| compound | space group | case | method | remark | result | measured |
|---|---|---|---|---|---|---|
| Au4SnSb | P4mm | - | HSE | without LO-TO splitting | highest-frequency Γ mode without LO–TO splitting 156 cm-1 | - |
| MoMn3Se4 | P-43m | constrained to the MoMn3Te4 lattice | r²SCAN | doubtful | DOS near E_F (about ±0.2 eV) 0.750 states/eV per atom; spin polarisation in the vicinity of the Fermi level -100 %; highest spin magnetic moment among all atomic sites 4.231 μB | - |
| Ru2FeNiAl4 | P4mm | - | GGA-PBEsol | - | E_f -0.58 eV/atom | - |
| CrMoCN | P3m1 | -1% biaxial strain in the (0001) plane | r2SCAN+rVV10 | - | DOS near E_F (about ±0.2 eV) 0.490 states/eV per atom; Fermi-surface average of v_F 4.186 10⁵ m/s; ΔE vs. the undeformed cell 4.381 meV atom⁻¹; mean biaxial stress (tension positive) -7.457 GPa | - |
| MoCoSi | P4/nmm | - | PET-OMat-S (machine-learned potential) | - | Debye temperature from elastic constants 546.0 K | - |
| Sr2CdSeO6 | Fm-3m | - | SCAN | - | E_f -1.97 eV/atom | - |
| Lu2Si2Se7 | C2/m | - | BLYP+D3 | - | calculated minimum direct band gap 0.931 eV | - |
| Cs3K2AgSb2 | R-3m | under biaxial strain of -3.6% in the (10-10) plane, other dimensions fixed | GGA-PBEsol | - | ΔE vs. the undeformed cell 14.40 meV atom⁻¹; mean biaxial stress (tension positive) -1.717 GPa | - |
| SnSc6Te10 | R-3m | ε_biax = +1.5% in the (0001) plane | HSE06+D3 | - | calculated band gap 0.75 eV | - |
| CoNi | Pnma | - | GGA-PBEsol | - | magnetic moment 1.18 μB/atom | Co0.5Ni0.5 (alloy, Fm-3m): saturation moment per atom 1.14 μB |
| Cd5Hg2S7 | R3m | - | PET-OMat-S (machine-learned potential) | - | average volume per atom 26.4 A^3/atom | - |
| GdLi2Au3 | P4/mmm | - | SevenNet-l3i5 (machine-learned potential) | - | K_0 58 GPa | - |
| Si3GeC6 | Cm | -2.4% uniaxial strain along [100] | GGA-PBEsol | - | average volume per atom 9.7 A^3/atom | - |
| LaF2I | R-3m | ε_biax = -3% in the (0001) plane | r2SCAN+D3(BJ) | - | unit-cell parameter a 4.081 Å; c-axis lattice parameter 35.06 Å; density 5.984 g/cm³; nearest-neighbor distance averaged over all atoms 2.625 Å; shortest La–neighbor distance in the first coordination shell 2.364 Å; longest La bond length in the first coordination shell 2.610 Å | - |
| CsRbMgPb | Ama2 | constrained to the CsKMgPb lattice | HSE | - | calculated band gap 0.31 eV | - |
| CoCu | P-6m2 | at 2 GPa | GGA-PBEsol | - | magnetic moment 0.76 μB/atom | - |
| Ni2Co5Cu | Cmmm | - | DFT-LDA | - | K_0 254 GPa | - |
| HgCdSTe | R3m | - | vdW-DF2 | - | frequency of the lowest Γ-point optical mode (negative values denote imaginary frequencies) 17.42 cm-1 | - |
| Au3Sn | I4/mmm | - | r²SCAN | - | E_f 0.01 eV/atom | - |
| Mo3Mg | Pm-3n | - | PET-OMat-S (machine-learned potential) | - | average volume per atom 15.9 A^3/atom | - |
| CuZn7 | R-3m | - | DFT-LDA | - | DOS near E_F (about ±0.4 eV) 0.268 states/eV per atom | - |
| SrScAg2Ga2 | P-3m1 | - | HSE | - | DOS near E_F (about ±0.2 eV) 0.362 states/eV per atom | - |
| Cu2Ag6In | Immm | - | r²SCAN | - | DOS near E_F (about ±0.2 eV) 0.269 states/eV per atom | - |
| K2TcF6 | P-3m1 | - | r²SCAN | doubtful: the average over energy may be far from the value at the Fermi level itself, and can even change the other way | DOS near E_F (about ±0.2 eV) 1.740 states/eV per atom | - |
| PbMg2Se3 | P21/m | - | PET-OMat-S (machine-learned potential) | - | K_0 54 GPa | - |
| LuI3 | P63/m | [0001]–[11-20] shear strain: +1.8% | rev-vdW-DF2 | - | reciprocal of the direction-averaged inverse hole effective mass 0.435 m₀; ΔE vs. the undeformed cell 0.407 meV atom⁻¹; τ 0.178 GPa | - |
| C2H9N4S4P | Cc | - | rVV10 | - | d_avg (S site to first-shell neighbours) 1.868 Å | - |
| MgGa2Te4 | Ama2 | - | revTPSS | - | average volume per atom 32.4 A^3/atom | - |
| YZrPt6 | P4/mmm | - | r²SCAN | - | E_f -1.11 eV/atom | - |
| Pd4InSn2Sb | Pmm2 | - | PET-OMat-S (machine-learned potential) | - | average volume per atom 19.5 A^3/atom | - |
| spinel ZnGa2O4 | Fd-3m | +0.8% uniaxial strain along [001] | vdW-DF3-opt1 | - | ΔE vs. the undeformed cell 0.226 meV atom⁻¹; axial stress under uniaxial loading (tensile positive) 1.111 GPa | - |
| MgNi2Ga | Fm-3m | - | MS1 | - | DOS near E_F (about ±0.2 eV) 0.625 states/eV per atom; Fermi-surface average of v_F 5.042 10⁵ m/s | - |